* Cs1 H1 S1 (space group P2_1/m): DFT-HSE06 first-shell ⟨d⟩ at the S site 1.343 Å